Calculated properties

Q: What does transition-state theory on RPBE//r2SCAN+rVV10 give for the reaction SiH2Cl2(g) → SiHCl2* + H* (dissociative adsorption) at two neighbouring top atoms (bare Si and bare Si) on H/Si(111) surface, H-covered everywhere but the reaction site (1.15 nm² cell) (remark: r2SCAN+rVV10 missed its lab check on barriers)?
A: The log10 r (r in s⁻¹ per free site), from the gas phase at 1 Torr and 400 °C is -0.5, the log10 r (r in s⁻¹ per free site), from the gas phase at 1 Torr and 600 °C is 0.1, the log10 r (r in s⁻¹ per free site), from the gas phase at 1 Torr and 800 °C is 0.5 and the log10 r (r in s⁻¹ per free site), from the gas phase at 1 Torr and 1000 °C is 0.9.

Task: estimate the transition-state theory on rev-vdW-DF2//r2SCAN+rVV10 result for the etch step (*O)2SiF2 + CF4(g) → (*O)SiF3 + *OCF3 (CF4 breaking the Si-O back bond; once the site has reacted with 1 HF) on amorphous SiO2 with 4.1 OH per nm² (at the Si that starts bonded to F at 1.57, F at 1.58, O at 1.60 and O at 1.61 Å, whose 1.61 Å bond breaks, 1.45 nm² cell) (remark: r2SCAN+rVV10 missed its lab check on barriers; one patch of a glass that a learned potential made; one site of one small amorphous model; the surface is metastable, as it has a lower form).
Answer: log₁₀ of the barrier-crossing rate (s⁻¹ per free site) from the gas phase at 25 °C and 1 Torr -42.6, log₁₀ of the barrier-crossing rate (s⁻¹ per free site) from the gas phase at 250 °C and 1 Torr -23.6, log₁₀ of the barrier-crossing rate (s⁻¹ per free site) from the gas phase at 600 °C and 1 Torr -13.3, log10 of the rate constant in s⁻¹ for reaction from the adsorbed state at 25 °C -35.3 and log10 of the rate constant in s⁻¹ for reaction from the adsorbed state at 250 °C -15.2